Calculated properties

* Ni<sub>3</sub>Si<sub>4</sub> (nickel silicide) (space group No. 12), slab: large: DFT (r2SCAN) difference in adsorption energies (N minus O) at the r²SCAN level 0.562 eV